Within HISS, interstitial H in amorphous Al-Sn-Zn oxide (Al:Sn:Zn = 1:2:4) (remark: a learned potential made the glass; not checked against measurements; some of its traps are shallow in r2SCAN, and may ionise in a larger cell) is found to have a standard deviation over sites of the energy as a hydroxyl beside two trapped electrons less that as a hydride (charge -1) of 0.44 eV.